Compound  Theory  Remark  Result
the reaction SiH2Cl2* → SiHCl2* + H* on Mo(111)  harmonic transition-state theory on rev-vdW-DF2  this method missed its lab check on barriers; it probably has a faster way to split  log10 of the forward rate constant in s⁻¹ (200 °C) 12.7; log10 of the forward rate constant in s⁻¹ (300 °C) 12.8; log10 of the forward rate constant in s⁻¹ (400 °C) 12.8; log10 of the backward rate constant in s⁻¹ (300 °C, per site at unit coverages) 5.1; log10 of the reaction probability per collision from the gas (300 °C) 0.0
surface decomposition of SiClF2* to SiClF* + F* on the Si termination of NbSi2(10-12)  harmonic transition-state theory on r2SCAN+rVV10//rev-vdW-DF2  the same calculation in rev-vdW-DF2 missed its lab check on barriers  log10 of the forward rate constant in s⁻¹ (200 °C) 10.3; log10 of the forward rate constant in s⁻¹ (300 °C) 10.7; log10 of the forward rate constant in s⁻¹ (400 °C) 11.0; log10 of the backward rate constant in s⁻¹ (300 °C, per site at unit coverages) 12.1